Formula	Space group	Method	Result
ordered Al0.5Ga0.5N	Cm	PBE	mean Ga–neighbor distance (4 nearest neighbors) 1.972 Å; mean Al–neighbor distance (4 nearest neighbors) 1.904 Å
InGaAl2O6	Cm	PBE	mean Ga–neighbor distance (4 nearest neighbors) 1.861 Å; mean In–neighbor distance (4 nearest neighbors) 2.139 Å
Ga3AsP2	Cc	r²SCAN	mean Ga–neighbor distance (4 nearest neighbors) 2.391 Å
In3Ga3AsSb5	Cm	r²SCAN	mean Ga–neighbor distance (4 nearest neighbors) 2.651 Å; mean In–neighbor distance (4 nearest neighbors) 2.784 Å
Ga4AlP4As	Cm	r²SCAN	mean Ga–neighbor distance (4 nearest neighbors) 2.379 Å
BaSrAl7Ga	Cm	PBE	mean Ga–neighbor distance (4 nearest neighbors) 2.681 Å; mean Al–neighbor distance (4 nearest neighbors) 2.698 Å